DFT results

Task: estimate the GGA-PBE result for tetragonal BaPbTi2O6 [#123] (-1% biaxial strain in the (110) plane).
Answer: cell volume per atom 13 Å3/atom

Q: What does PBEsol0 give for rhombohedral ScBiAl2O6 [#146]?
A: The calculated minimum vertical band gap is 4.874 eV.

Q: What does r2SCAN+rVV10 give for a sheet of Cr2IBr5 (-1% biaxial strain in its plane)?
A: The magnetization M is 0.8 μB per atom.

Task: estimate the GGA-PBEsol result for cubic Au (gold) [#225] (at 12 GPa).
Answer: unit-cell parameter a 4.004 Å, theoretical density 20.38 g/cm^3, nearest-neighbor distance averaged over all atoms 2.831 Å, shortest Au nearest-neighbour distance 2.831 Å, longest center-to-vertex distance in the Au coordination polyhedron 2.831 Å and ΔV/V0 -5.601 %
When Au (fc cubic, Fm-3m) at ambient pressure is measured, the density is 19.3 g/cm³ (293 K). When Au (fcc, Fm-3m) at ambient pressure is measured, a = 4.08 Å.

Q: What does GGA-PBE give for orthorhombic TlPbI3 (thallium lead iodide) [#63] (+1.5% shear strain between [001] and [100]) (remark: without LO-TO splitting)?
A: The highest-frequency Γ mode without LO–TO splitting is 97 1/cm.

Task: estimate the MACE-MPA-0 (machine-learned potential) result for hexagonal LaIr3B2 [#191].
Answer: formation enthalpy -0.7 eV per atom

Task: estimate the GGA-PBE result for tetragonal RuCoSi4 [#123].
Answer: electronic density of states near the Fermi level (within about 0.2 eV) 0.443 states/eV per atom

Q: What does MACE-MPA-0 (machine-learned potential) give for Si2GeSn [P-4m2] (-3% uniaxial strain along [001])?
A: The total energy per atom referenced to zero strain is 4.366 meV per atom and the longitudinal stress in uniaxial tension (+) or compression (−) is -1.890 GPa.

Task: estimate the SevenNet-0 (machine-learned potential) result for TiVO4 [I-4m2] (started as Imm2).
Answer: energy per atom referenced to the Pmn21 structure -12.08 meV per atom

Task: estimate the r²SCAN result for orthorhombic Ni6AuCu2Sn3 [#71] (+2% biaxial strain in the (100) plane).
Answer: electronic density of states near the Fermi level (within about 0.4 eV) 0.522 states/eV per atom

Task: estimate the GGA-PBE result for TiMoNb3Ru5 [Pm] (+1% uniaxial strain along [100]).
Answer: unit-cell parameter a 6.974 Å, lattice constant b 3.035 Å, lattice parameter c 7.389 Å, theoretical density 9.904 g/cm^3, nearest-neighbor distance averaged over all atoms 2.634 Å and shortest Mo nearest-neighbour distance 2.561 Å

Q: What does DFT-LDA give for trigonal P4NI [#156] (remark: without LO-TO splitting)?
A: The highest-frequency Γ mode without LO–TO splitting is 564 1/cm.